Q: What does r2SCAN meta-GGA give for the Ta–vacancy complex (TaMo–VS) in 2H-MoS2 (No. 194) (2H polytype, experimental lattice constants, charge state -1) (remark: such values missed their lab check, which had only other elements)?
A: The average change in sulfur 2p binding energy from its perfect-crystal value for 2 atoms 4.0 Å from the defect center (initial-state approximation) is -0.38 eV and the average change in molybdenum 3d binding energy from its perfect-crystal value for 2 atoms 4.1 Å from the defect center (initial-state approximation) is -0.47 eV.